HfNbC$_2$ in P4/mmm, (100)-plane biaxial strain: -1.6% by PET-MAD-S 1.6 (machine-learned potential) → wavenumber of the lowest-lying optical phonon at the Brillouin zone centre (negative if imaginary) 165.7 cm⁻¹
Au3In3N2P2 in P4mm by PET-MAD-S 1.6 (machine-learned potential) → wavenumber of the lowest-lying optical phonon at the Brillouin zone centre (negative if imaginary) -77.81 cm⁻¹
LaY in P-6m2, under 2 GPa by LDA → wavenumber of the lowest-lying optical phonon at the Brillouin zone centre (negative if imaginary) 47.97 cm⁻¹
hexagonal ZnTe in P6$_3$mc by PBEsol → wavenumber of the lowest-lying optical phonon at the Brillouin zone centre (negative if imaginary) 39.11 cm⁻¹
ordered ZnSe$_{0.5}$Te$_{0.5}$ in P3m1, ε_[0001] = +1%, uniaxial by PBE → wavenumber of the lowest-lying optical phonon at the Brillouin zone centre (negative if imaginary) 44.54 cm⁻¹
CoBrCl, isolated sheet by PBEsol → wavenumber of the lowest-lying optical phonon at the Brillouin zone centre (negative if imaginary) -82.22 cm⁻¹
ordered Si$_{0.125}$Ge$_{0.875}$ in P-43m, (111)-plane biaxial strain: +1.6% by GFN1-xTB (tight binding) → wavenumber of the lowest-lying optical phonon at the Brillouin zone centre (negative if imaginary) 64.38 cm⁻¹
wurtzite BeO in P6$_3$mc, ε_[0001] = +1.5%, uniaxial by PBEsol → wavenumber of the lowest-lying optical phonon at the Brillouin zone centre (negative if imaginary) 319.5 cm⁻¹, orientationally averaged electronic relative permittivity ε$_r$,∞ 3.129 [measured: unstrained BeO (wurtzite, P63mc): electronic permittivity 3]